DFT results

Ru2B3 [P63/mmc] by DFT-r2SCAN -> density 8.33 g cm⁻³, energy above the lowest-energy combination of other phases -27 meV per atom, cohesive energy per atom 6.59 eV per atom, DOS at E$_F$ 0.19 per eV per atom [experiment: density = 8.32 g/cm³ (hexagonal, theoretical density from lattice)]
Ni$_5$CuGe$_2$ [P4/mmm, no. 123] by DFT-r2SCAN -> density 9.31 g cm⁻³, energy above the lowest-energy combination of other phases 28 meV per atom, cohesive energy per atom 4.56 eV per atom, DOS at E$_F$ 0.46 per eV per atom